PET-MAD-S 1.6 (machine-learned potential) run on In₆P₂As₃Sb (110) surface (P2/m, No. 10), 3.4 Å film finished: surface energy = 0.67 J/m²
r²SCAN+SOC run on CsCu₂Cl₂I (100) surface (P2₁/m, No. 11), 21.2 Å film (remark: doubtful: it includes the strain energy of another functional's geometry) finished: surface energy = 0.14 J/m²
DFT-HSE06 run on RbBrF₆ (rubidium hexafluorobromate) (R3̄m, No. 166), (112̄0) slab, 11.7 Å film finished: surface energy = 0.06 J/m²
DFT-r2SCAN run on intermetallic MgLa₃Zn₄ (101̄0) surface (R3̄m, No. 166), 5.8 Å film finished: surface energy = 0.94 J/m²
DFT-PBEsol run on Heusler MgNi₂In (110) surface (Fm3̄m, No. 225), 6.5 Å film finished: surface energy = 1.34 J/m²
r²SCAN+rVV10 run on Co5Se8 (F-43m), (001) surface, 9.7 Å film finished: surface energy = 0.62 J/m²
DFT-r2SCAN run on strontium magnesium platinum silicide (SrMg₂PtSi) (I4mm, No. 107), (100) slab, 11.0 Å film finished: surface energy = 1.12 J/m²
DFT-HSE06 run on beryllium mercury sulfide (BeHgS₂) (R3m, No. 160), (112̄0) slab, 9.3 Å film finished: surface energy = 0.06 J/m²
DFT-r2SCAN run on intermetallic PdAu₂ (112̄0) surface (R3̄m, No. 166), 4.3 Å film finished: surface energy = 1.35 J/m²
PET-OMAD-S (machine-learned potential) run on Ti₄CSb₂ (001) surface (I4/mmm, No. 139), 21.0 Å film finished: surface energy = 0.54 J/m²
vdW-DF-cx run on niobium nickel silicide (NbNiSi) (Pnma, No. 62), (001) slab, 10.5 Å film (remark: doubtful: it includes the strain energy of another functional's geometry) finished: surface energy = 3.20 J/m²
DFT-HSE06 run on intermetallic La₂Ni₂Ga (010) surface (C2/c, No. 15), 8.2 Å film (remark: doubtful: it includes the strain energy of another functional's geometry) finished: surface energy = 1.12 J/m²
SevenNet-l3i5 (machine-learned potential) run on cesium vanadium molybdenum oxide (CsVMo₂O₈) (P3̄m1, No. 164), (101̄0) slab, 14.7 Å film finished: surface energy = 0.82 J/m²
DFT-PBEsol run on rubidium platinum telluride (Rb₂PtTe₂) (Immm, No. 71), (100) slab, 4.0 Å film finished: surface energy = 0.52 J/m²
DFT-HSE06 run on Nb5Al3 (I4/mcm), (101) surface, 4.5 Å film (remark: doubtful: it includes the strain energy of another functional's geometry) finished: surface energy = 2.17 J/m²
PET-OMat-S (machine-learned potential) run on intermetallic V₈Ru (101) surface (I4/mmm, No. 139), 8.4 Å film finished: surface energy = 2.75 J/m²